Calculated properties

[r2SCAN] Ag2Cu3Al2 (space group #12), -3% axial strain in the [001] direction (remark: without LO-TO splitting): highest-frequency Γ mode without LO–TO splitting = 279 1/cm
[MACE-MPA-0+D3(BJ) (machine-learned potential)] InGa5Bi6 (space group #156) (remark: without LO-TO splitting): highest-frequency Γ mode without LO–TO splitting = 180 1/cm
[SevenNet-l3i5 (machine-learned potential)] Ti4ZrN4 (space group #87) (remark: without LO-TO splitting): highest-frequency Γ mode without LO–TO splitting = 557 1/cm
[HSE06] Sr2CAs2ClBr (space group #8) (remark: without LO-TO splitting): highest-frequency Γ mode without LO–TO splitting = 1116 1/cm
[PBEsol] LaPdCu2 (space group #160) (remark: without LO-TO splitting): highest-frequency Γ mode without LO–TO splitting = 227 1/cm
[PBEsol] MnAg2AuS4 (space group I-42m), +1% biaxial strain in the (001) plane (remark: without LO-TO splitting): highest-frequency Γ mode without LO–TO splitting = 399 1/cm
[CHGNet 0.3.0 (machine-learned potential)] FeTaF6 (space group #225), +2% strain along [001], no Poisson relaxation (remark: without LO-TO splitting): highest-frequency Γ mode without LO–TO splitting = 482 1/cm
[r2SCAN] Mg2BeHgZn2Te6 (space group C2) (remark: without LO-TO splitting): highest-frequency Γ mode without LO–TO splitting = 420 1/cm
[EAM (force field)] MgCuAl4 (space group #12), with the lattice vectors of MgAgAl4 (remark: without LO-TO splitting): highest-frequency Γ mode without LO–TO splitting = 320 1/cm
[PBEsol] LaZr2Ir2 (space group I4/mmm) (remark: without LO-TO splitting): highest-frequency Γ mode without LO–TO splitting = 231 1/cm
[r2SCAN] SrNa2SiS3Se (space group #8) (remark: without LO-TO splitting): highest-frequency Γ mode without LO–TO splitting = 518 1/cm
[LDA] gallium orthotantalate (GaTaO4) (space group #65) (remark: without LO-TO splitting): highest-frequency Γ mode without LO–TO splitting = 843 1/cm
[r2SCAN] LaHfNbO6 (space group #163), under biaxial strain of +1% in the (0001) plane, other dimensions fixed (remark: without LO-TO splitting): highest-frequency Γ mode without LO–TO splitting = 706 1/cm
[vdW-DF-cx] AcAgOS (space group #129) (remark: without LO-TO splitting): highest-frequency Γ mode without LO–TO splitting = 442 1/cm
[HISS] GeSi5C2 (space group Pmm2), +1.2% uniaxial strain along [100] (remark: without LO-TO splitting): highest-frequency Γ mode without LO–TO splitting = 720 1/cm
[PET-MAD-S 1.6 (machine-learned potential)] Mg2CdSnS4 (space group #160) (remark: without LO-TO splitting): highest-frequency Γ mode without LO–TO splitting = 350 1/cm
[rVV10] SiBiS3 (space group #162) (remark: without LO-TO splitting): highest-frequency Γ mode without LO–TO splitting = 556 1/cm
[vdW-DF2] ordered InAs0.25Sb0.75 (space group #25) (remark: without LO-TO splitting): highest-frequency Γ mode without LO–TO splitting = 170 1/cm
[r2SCAN] Mg3S2Se (space group #71) (remark: without LO-TO splitting): highest-frequency Γ mode without LO–TO splitting = 281 1/cm
[r2SCAN] CsRbLi2Zn2O4 (space group #21), +2% strain along [001], no Poisson relaxation (remark: without LO-TO splitting): highest-frequency Γ mode without LO–TO splitting = 553 1/cm
[r2SCAN] KRb2BP2 (space group I4/mmm) (remark: without LO-TO splitting): highest-frequency Γ mode without LO–TO splitting = 1146 1/cm
[HSE06] Cu2Al3 (space group #164), +2% strain along [11-20], no Poisson relaxation (remark: without LO-TO splitting): highest-frequency Γ mode without LO–TO splitting = 342 1/cm
[r2SCAN] KGeO6I (space group #149), -1.2% axial strain in the [1-100] direction (remark: without LO-TO splitting): highest-frequency Γ mode without LO–TO splitting = 720 1/cm
[MACE-MPA-0 (machine-learned potential)] MgCu2GeTe4 (space group #121), +1.5% biaxial strain parallel to (001) (remark: without LO-TO splitting): highest-frequency Γ mode without LO–TO splitting = 221 1/cm
[PBEsol] MoRh (space group #187) (remark: without LO-TO splitting): highest-frequency Γ mode without LO–TO splitting = 209 1/cm
[PET-MAD-S 1.6 (machine-learned potential)] Si2CSn (space group #42) (remark: without LO-TO splitting): highest-frequency Γ mode without LO–TO splitting = 666 1/cm
[HISS] Ti2CuAl3 (space group #65) (remark: without LO-TO splitting): highest-frequency Γ mode without LO–TO splitting = 370 1/cm
[r2SCAN+rVV10] In2PbGeTe2 (space group #8), +1% biaxial strain parallel to (001) (remark: without LO-TO splitting): highest-frequency Γ mode without LO–TO splitting = 226 1/cm
[PBEsol] Rb2HgTe (space group #225) (remark: without LO-TO splitting): highest-frequency Γ mode without LO–TO splitting = 83 1/cm
[PET-OMAD-S (machine-learned potential)] diindium pentatelluride (In2Te5) (space group #87) (remark: without LO-TO splitting): highest-frequency Γ mode without LO–TO splitting = 188 1/cm
[r2SCAN] Ta2Cu (space group P21/m) (remark: without LO-TO splitting): highest-frequency Γ mode without LO–TO splitting = 213 1/cm
[HSE06] MnP-type PdSi (space group Pnma) (remark: without LO-TO splitting): highest-frequency Γ mode without LO–TO splitting = 391 1/cm